Computed values

WC predicts that LaAuAl₃Ga₃ in P4mm (remark: doubtful: it includes the strain energy of another functional's geometry) has an excess enthalpy over a mechanical mixture of P4/mmm LaAuGa₆ and P4/mmm LaAuAl₆ of -29.78 meV per atom.